When thermal ALD of Mo on Mo(110) from MoH2Cp2, then O2 (doses: 10 Pa for 2 s then 100 Pa for 10 s, with 5 s purges) is calculated with a mean-field microkinetic model on RPBE//rev-vdW-DF2 (worse than guessing on published processes) (remark: this model missed its lab check; the model has no sink for the precursor's carbon, so any that stays limits growth; saturation is unsure, as dense layers rebuild the surface; self-limited growth, with solid Mo4O11 favoured), the net Mo GPC at 200 °C is 1.4 atoms/nm².